{"compound": "MgHg3S2Te2", "space_group": "R3m", "system": "+1% biaxial strain in the (0001) plane", "method": "HSE06", "E_strain [meV atom⁻¹]": 1.501, "mean in-plane normal stress in the tension-positive convention [GPa]": 0.781}
{"compound": "BaHfSb2", "space_group": "R-3m", "method": "SevenNet-0 (machine-learned potential)", "remark": "without LO-TO splitting", "highest phonon wavenumber at q = 0 (without LO–TO splitting) [cm-1]": 126}
{"compound": "AlGeO3", "space_group": "P-31m", "method": "PET-MAD-S 1.6 (machine-learned potential)", "Voigt–Reuss–Hill shear modulus [GPa]": 70.51, "aggregate Young's modulus Y (VRH) [GPa]": 180.0, "elastic stiffness constant C11 [GPa]": 314.4, "elastic stiffness constant C12 [GPa]": 85.33, "elastic stiffness constant C13 [GPa]": 64.17, "elastic stiffness constant C33 [GPa]": 191.9}
{"compound": "BiSbO3", "space_group": "Pna21", "system": "-1.5% uniaxial strain along [100]", "method": "GLLB-SC", "calculated min. direct gap [eV]": 4.259}